Computed values

compound	space group	system	method	remark	result
an O vacancy with added S near the interface of amorphous SiO2 on amorphous InGaZnO4	-	1.3 Å into the amorphous InGaZnO4 from interface 1	r²SCAN	one site in one model; shallow levels aren't counted; includes a wider rearrangement of the stack	stable charge state at the VBM of amorphous InGaZnO4 4 e; stable charge state at the CBM of amorphous InGaZnO4 0.00 e
the reaction Al(C2H5)2F* → Al(C2H5)F* + C2H5* on Al-terminated γ-TiAl(110)	-	-	r²SCAN+rVV10//rev-vdW-DF2	this method puts whole depositions too far uphill; the slab's lower magnetic state isn't used	ΔE_rxn (species adsorbed separately) 0.08 eV
one NH3 molecule on free-standing graphene with a six-atom hole (one ring) whose 6 rim atoms each carry one H	-	at the transition state for passing through	r²SCAN+rVV10	-	center-of-mass distance from the midplane of the sheet 0.12 Å; lateral distance of the center of mass from the defect center 0.04 Å; acute angle between the line from the molecule's N to the mean of its H and the sheet's normal 52 degrees; atoms-in-molecules (AIM) net charge of the molecule 0.03 e; minimum distance between N of the molecule and H of the sheet 1.85 Å; shortest distance from the molecule's H to the sheet's H 1.48 Å
HfN (hafnium nitride)	Fm-3m	random distribution of H on the N sublattice, N-site fraction 6%, overall site fraction 2.9/100	r²SCAN on PBEsol geometries	-	g(E_F), electronic density of states per atom at the Fermi level 0.30 states/(eV atom)